Computed values

hybrid DFT (HSE06) predicts that Au(Pt) (4-fold site) in Y₂Pt₃ZnGa₄ (C222, No. 21) (1 in 9) has a substitution energy E_sub of 0.95 eV.
MACE-MPA-0 (machine-learned potential) predicts that Sb substituting for Ge in Sc4GeTe3 (Cmmm) (1 in 4) has a substitution energy E_sub of 0.03 eV.
SevenNet-0 (machine-learned potential) gives Rb(Ba) in BaZnIn₄ (P2₁/m, No. 11) (1 in 4) a substitution energy E_sub of 1.37 eV.
MS0 predicts that Si(Al) (site 2 of 3) in SrGa₂Al₆ (P4/mmm, No. 123) (1 in 24) (remark: doubtful: it includes the strain energy of another functional's geometry) has a substitution energy E_sub of 0.88 eV.
DFT (PBEsol) gives In substituting for Hg in HgZnO2 (I-42d) (1 in 8) a substitution energy E_sub of -2.83 eV.
MACE-MPA-0 (machine-learned potential) gives Sr(Sc) in AlB2-type ScB₂ (1 in 8) a substitution energy E_sub of 4.77 eV.
rev-vdW-DF2 gives Na substituting for Mg in MgO2 (Pa-3) (1 in 16) (remark: doubtful: it includes the strain energy of another functional's geometry) a substitution energy E_sub of 4.15 eV.
OFR2 predicts that Bi substituting for Ge in Zn2GeO4 (R-3) (1 in 6) (remark: doubtful: it includes the strain energy of another functional's geometry) has a substitution energy E_sub of 3.44 eV.
hybrid DFT (HSE06) predicts that Sb substituting for Mo (11-fold site) in Mo3Al8 (C2/m) (1 in 9) (remark: doubtful: the cell isn't fully relaxed) has a substitution energy E_sub of 3.70 eV.
MACE-MPA-0+D3(BJ) (machine-learned potential) gives N(O) (site 3 of 3) in Na₃InP₂O₈ (C2/m, No. 12) (1 in 24) a substitution energy E_sub of 4.63 eV.
PET-OMat-S (machine-learned potential) gives Sb substituting for Si in γ-Y2Si2O7 (P21/c) (1 in 8) a substitution energy E_sub of 6.38 eV.
DFT (r2SCAN) predicts that B substituting for N in SiN2 (Pa-3) (1 in 16) (remark: doubtful: two programs disagree under PBEsol) has a substitution energy E_sub of 4.23 eV.
hybrid DFT (HSE06) gives Mo(W) in WCrO₄ (Cmmm, No. 65) (1 in 4) (remark: not the ground state; doubtful: the cells may be in different spin or electronic states, so their differences needn't come from the stated change) a substitution energy E_sub of -0.30 eV.
DFT (PBEsol) gives Pt(Ir) (next to 7 Ir and 5 Ti) in TiIr₂ (C2/m, No. 12) (1 in 24) a substitution energy E_sub of -0.29 eV.
DFT (r2SCAN) gives O(N) in Ta₄Al₂CN (P-3m1, No. 164) (1 in 4) (remark: doubtful) a substitution energy E_sub of -0.48 eV.
optB88-vdW gives Sr(K) (site 3 of 3) in K₃NaZn₂Sn₂ (Pm, No. 6) (1 in 12) (remark: doubtful: it includes the strain energy of another functional's geometry) a substitution energy E_sub of -0.27 eV.